{"compound": "interstitial O in amorphous In-Ga oxide (In:Ga = 1:5)", "system": "at a site where it rests at charge 0 as a peroxide ion, with O bonded to Ga at 1.97 Å, Ga at 2.01 Å, and O bonded to Ga at 1.95 Å, In at 2.23 Å", "method": "HISS", "remark": "a learned potential made the glass; not checked against measurements, and a related check on crystals missed; a single hole may be bound too weakly; one site in one model", "effective correlation energy U [eV]": -1.21}
{"compound": "substitutional Zn on an Al site near the amorphous Al2O3/amorphous InGaZn4O7 interface", "system": "z = 1.9 Å into a-Al2O3 (z = 0 at interface 2), bonding neighbors: 5 O", "method": "hybrid DFT (HSE06)", "remark": "one site in one model; involves a charge at which the stack's own anions bond to each other; not converged with the cell's size; this method missed its lab check", "effective correlation energy U (charge 0) [eV]": -0.76}
{"compound": "Si vacancy near the interface of a SiO2 layer on 4H-SiC(1-100)", "system": "on the 4H-SiC side, 2.8 Å from interface 1, site with 4 C nearest neighbors", "method": "DFT (r2SCAN)", "remark": "one site in one model; the defect moves or rebonds away from this site; the same calculation in HSE06 missed its lab check", "effective correlation energy U (charge +1) [eV]": 0.88, "effective correlation energy U (charge 0) [eV]": -0.59, "effective correlation energy U (charge -1) [eV]": 0.81}
{"compound": "oxygen vacancy near the a-La2O3/a-SiO2 interface", "system": "z = 3.1 Å into a-La2O3 (z = 0 at interface 1), bonding neighbors: 4 La", "method": "HISS", "remark": "one site in one model; a charge may be bound only by the small cell; the same calculation in HSE06 missed its lab check", "effective correlation energy U (charge 0) [eV]": 0.31}